LaGaGeO<sub>5</sub> (space group P-1) by AMSET (on r2SCAN's bands) → electron drift mobility in the photodiode 50.8 cm²/Vs, photodiode hole mobility μ<sub>h</sub> 1.3 cm²/Vs
BaSr2UO6 (space group Pc) by AMSET (on r2SCAN's bands) → electron drift mobility in the photodiode 0.2 cm²/Vs, photodiode hole mobility μ<sub>h</sub> 1.8 cm²/Vs
PSe (space group P2<sub>1</sub>/c) by AMSET (on r2SCAN's bands) → electron drift mobility in the photodiode 41.6 cm²/Vs, photodiode hole mobility μ<sub>h</sub> 7.0 cm²/Vs
Ca<sub>4</sub>MgS<sub>5</sub> (space group I4/m), wavelength: 248, thickness: 2000, diameter: 50, bias: 3, gap: HSE06, bands: semilocal by AMSET (on r2SCAN's bands) → electron drift mobility in the photodiode 26.3 cm²/Vs, photodiode hole mobility μ<sub>h</sub> 9.0 cm²/Vs
hexagonal BaAl2O4 (space group P63), wavelength: 160, thickness: 2000, diameter: 50, bias: 3, gap: HSE06, bands: semilocal by AMSET (on r2SCAN's bands) (remark: without piezoelectric scattering) → electron drift mobility in the photodiode 15.6 cm²/Vs, photodiode hole mobility μ<sub>h</sub> 0.4 cm²/Vs
HoHCl<sub>2</sub> (space group P6<sub>3</sub>/mmc) by AMSET (on r2SCAN's bands) → electron drift mobility in the photodiode 5.5 cm²/Vs, photodiode hole mobility μ<sub>h</sub> 7.3 cm²/Vs
Cu2Se (space group Pca21), wavelength: 980, thickness: 1500, diameter: 20, bias: 2, gap: HSE06, bands: hse06, electron mobility: 400 by a device simulation on DFT inputs (remark: with an input set by hand) → electron drift mobility in the photodiode 400.0 cm²/Vs
Ca<sub>2</sub>Ga<sub>2</sub>O<sub>5</sub> (space group Pbcm) by AMSET (on r2SCAN's bands) → electron drift mobility in the photodiode 113.2 cm²/Vs, photodiode hole mobility μ<sub>h</sub> 15.9 cm²/Vs
Al<sub>32</sub>O<sub>47</sub> (space group C2), wavelength: 193, thickness: 2000, diameter: 50, bias: 3, gap: HSE06, bands: semilocal, electron mobility: 219, hole mobility: 1.7 by a device simulation on DFT inputs (remark: with an input set by hand) → electron drift mobility in the photodiode 219.0 cm²/Vs, photodiode hole mobility μ<sub>h</sub> 1.7 cm²/Vs
CsRbSn<sub>2</sub>O<sub>3</sub> (space group R-3m), wavelength: 580, thickness: 600, diameter: 10, bias: 0.5, gap: HSE06, bands: semilocal by AMSET (on r2SCAN's bands) → electron drift mobility in the photodiode 45.2 cm²/Vs, photodiode hole mobility μ<sub>h</sub> 73.4 cm²/Vs
β′-molybdenum trioxide, wavelength: 355, thickness: 2000, diameter: 50, bias: 3, gap: HSE06, bands: semilocal by AMSET (on r2SCAN's bands) → electron drift mobility in the photodiode 69.2 cm²/Vs, photodiode hole mobility μ<sub>h</sub> 8.0 cm²/Vs
Ca<sub>2</sub>ScIn<sub>2</sub>GaO<sub>8</sub> (space group P2<sub>1</sub>/m), wavelength: 193, thickness: 2000, diameter: 80, bias: 5, gap: HSE06, bands: semilocal by AMSET (on r2SCAN's bands) → electron drift mobility in the photodiode 121.8 cm²/Vs, photodiode hole mobility μ<sub>h</sub> 8.3 cm²/Vs
zinc-blende yttrium nitride, wavelength: 266, thickness: 1000, diameter: 30, bias: 2, gap: HSE06, bands: hse06 by AMSET (on HSE06's bands) → electron drift mobility in the photodiode 485.4 cm²/Vs, photodiode hole mobility μ<sub>h</sub> 44.6 cm²/Vs
CsGeCl3 (space group I-43m), wavelength: 430, thickness: 500, diameter: 20, bias: 1.2, gap: HSE06, bands: semilocal by AMSET (on r2SCAN's bands) → electron drift mobility in the photodiode 21.6 cm²/Vs, photodiode hole mobility μ<sub>h</sub> 54.1 cm²/Vs
m-lanthanum vanadate by AMSET (on r2SCAN's bands) → electron drift mobility in the photodiode 1.0 cm²/Vs, photodiode hole mobility μ<sub>h</sub> 1.3 cm²/Vs
Li<sub>2</sub>CuSb (space group F-43m), wavelength: 650, thickness: 1000, diameter: 30, bias: 2, gap: HSE06, bands: semilocal by AMSET (on r2SCAN's bands) → electron drift mobility in the photodiode 128.6 cm²/Vs, photodiode hole mobility μ<sub>h</sub> 438.7 cm²/Vs